crystal  space group  system  method  remark  result
BaScAuTe$_{3}$  Cmcm  -  SevenNet-l3i5 (machine-learned potential)  -  volume 31.3 Å³/atom
MgCdZnTe$_{3}$  Imm2  (100) facet, 8.9 Å film  PBEsol  -  surface energy γ 0.31 J m⁻²
In$_{6}$N$_{3}$PAs$_{2}$  Cm  O-on-N substitution (ON) (site 2 of 3), 1 in 9  HSE06  doubtful  substitution energy -2.69 eV
Y$_{5}$ScAl$_{4}$  P4/mmm  (110) facet, 10.1 Å film  HSE12  doubtful: it includes the strain energy of another functional's geometry  surface energy γ 1.17 J m⁻²
zircon-type YCrO$_{4}$  -  (110) facet, 5.0 Å film  HSE06  doubtful: this k-mesh is coarse for a metal  conduction band minimum below the vacuum level 4.66 eV
Mo$_{2}$Rh$_{5}$Co  Amm2  neutral interstitial N (N$_{\mathrm{i}}$), 32-atom cell  LDA  -  average DOS within approximately ±0.4 eV of the Fermi level 0.872 states/eV per atom; maximum local spin moment 0.019 Bohr magnetons
CoNi$_{6}$Cu  P4/mmm  Zn-on-Ni substitution (ZnNi) (next to 4 Co and 8 Ni), 1 in 24  r2SCAN  -  substitution energy -0.11 eV
Cd$_{2}$SnSe$_{4}$  I$\bar{4}$  -  HSE06  -  effective mass of electrons 0.16 m_e
Cs$_{3}$H$_{2}$F  Immm  -  r2SCAN  -  formation energy from the elements -1.12 eV per atom
MoN  P3m1  Ge substituting for Mo, 1 in 18  PET-MAD-S 1.6 (machine-learned potential)  -  substitution energy 1.84 eV
Ti$_{2}$MoSb  P4/mmm  (110) facet, 4.8 Å film  HSE06  -  E$_{vac}$ − E$_{F}$ 4.37 eV
LaCrS$_{3}$  Pnma  (010) facet, 3.8 Å film  r2SCAN  -  maximum local spin moment 2.713 Bohr magnetons
Cs$_{2}$PdBi$_{2}$  C2/c  Rb-on-Cs substitution (RbCs) (18-fold site), 1 in 12  r2SCAN+SOC  doubtful: it includes the strain energy of another functional's geometry  substitution energy 0.20 eV
Ta$_{2}$WMoC$_{4}$  P3m1  (11$\bar{2}$0) facet, 5.9 Å film  r2SCAN  -  ⟨d$_{NN}$⟩ 2.088 angstrom; extent of the slab's atomic coordinates along the surface normal 4.390 angstrom; shortest interatomic distance 2.009 angstrom
KIO2F2  Pca21  (100) surface, 12.4 Å film  r2SCAN+D4  -  surface energy γ 0.32 J m⁻²
Ag$_{2}$HgSiS$_{2}$Se$_{2}$  C2  Te-on-Se substitution (TeSe), 1 in 8  r2SCAN+D3(BJ)  doubtful: it includes the strain energy of another functional's geometry  substitution energy 0.47 eV
Mn$_{2}$FePdNi$_{8}$  Amm2  neutral Fe on the Ni site (FeNi) (site 5 of 5), 24-atom cell  r2SCAN  -  average DOS within approximately ±0.4 eV of the Fermi level 0.526 states/eV per atom; spin polarisation of the electronic states near the Fermi level -40.06 %; net spin magnetic moment per cell 35.27 Bohr magnetons; maximum local spin moment 3.776 Bohr magnetons
YZn$_{2}$Ga$_{2}$  I4/mmm  (100) facet, 10.1 Å film  vdW-DF3-opt2  -  E$_{vac}$ − E$_{F}$ 4.31 eV
CeRhIn5  P4/mmm  Au substituting for Rh, 1 in 4  PBEsol  -  unit-cell parameter a 4.659 angstrom; c lattice constant 7.431 angstrom; ⟨d$_{NN}$⟩ (dopant site, 8-fold coordination) 2.825 angstrom; relative variation of the volume per atom 1.271 %
LiAgMn$_{2}$Zr$_{2}$S$_{8}$  Imm2  -  r2SCAN  not the ground state  net magnetic moment μ 0.57 Bohr magnetons per atom
Fe$_{2}$CuCo$_{2}$Pt$_{4}$  C2/m  -  MACE-MPA-0 (machine-learned potential)  -  volume 13.6 Å³/atom
Pd$_{5}$Zn  P$\bar{6}$2m  (10$\bar{1}$0) facet, 4.1 Å film  r2SCAN  -  average DOS within approximately ±0.2 eV of the Fermi level 1.688 states/eV per atom
ordered Sn$_{0.25}$Ge$_{0.75}$  R$\bar{3}$m  -  revTPSS  -  average DOS within approximately ±0.4 eV of the Fermi level 0.077 states/eV per atom
PtNi$_{3}$Al$_{4}$  I4/mmm  Cd-on-Al substitution (CdAl), 1 in 16  r2SCAN  -  average DOS within approximately ±0.4 eV of the Fermi level 0.437 states/eV per atom
damiaoite (PtIn$_{2}$)  -  Pd-on-In substitution (PdIn), 1 in 16  r2SCAN  -  unit-cell parameter a 6.384 angstrom; ⟨d$_{NN}$⟩ (dopant site, 4-fold coordination) 2.781 angstrom; relative variation of the volume per atom -1.239 %
Mn$_{2}$PdPtTe$_{8}$  C2/m  -  PBEsol  -  volume 24.0 Å³/atom
Ti$_{3}$Ir  Immm  (010) facet, 6.6 Å film  r2SCAN+SOC  -  E$_{vac}$ − E$_{F}$ 4.46 eV
WIr$_{2}$Co  Amm2  In-on-Ir substitution (InIr) (site 3 of 3), 1 in 16  PBEsol  -  unit-cell parameter a 4.292 angstrom; unit-cell parameter b 5.423 angstrom; c lattice constant 9.345 angstrom; ⟨d$_{NN}$⟩ (dopant site, 12-fold coordination) 2.730 angstrom; relative variation of the volume per atom 1.295 %
TaNbMoS$_{5}$Se  P1  -  r2SCAN+D3(BJ)  -  volume 19.2 Å³/atom
HfFe$_{6}$Zn$_{6}$  C2/m  neutral Zn vacancy (VZn) (site 3 of 3), 26-atom cell, from the pure elements  HSE06  doubtful: it includes the strain energy of another functional's geometry  defect formation energy 1.24 eV
SrMgIn$_{3}$  I$\bar{4}$m2  -  WC  -  average DOS within approximately ±0.2 eV of the Fermi level 0.263 states/eV per atom
Pd$_{8}$InAl$_{2}$  C2/m  (100) facet, 12.9 Å film  HSE12  -  average DOS within approximately ±0.2 eV of the Fermi level 0.285 states/eV per atom